| Compound | Symmetry | Method | net transport spin polarization along the majority-spin direction [%] | Minimum plasma frequency over all directions [eV] | Intraband plasma frequency maximised over crystal directions [eV] | ρλ product [10⁻¹⁶ Ω m²] | ρ0λ along the optimal transport axis [10⁻¹⁶ Ω m²] | Resistivity × electron MFP, worst axis [10⁻¹⁶ Ω m²] |
|---|---|---|---|---|---|---|---|---|
| ThRu₂B₂ | Fddd, orthorhombic | r²SCAN | 0.00 | 2.89 | 4.11 | 21.3 | 15.3 | 28.6 |
| NbCd₄ | I4/mmm, tetragonal | r²SCAN | 0.00 | 4.94 | 5.35 | 14.4 | 14.3 | 14.6 |
| MgHf3N4 | Pm-3m | r²SCAN | 0.00 | 6.72 | 6.72 | 12.7 | 12.7 | 12.7 |
| TaS2 | P63/mmc | r²SCAN | 16 | 0.95 | 2.50 | 31.2 | 22.8 | 117.5 |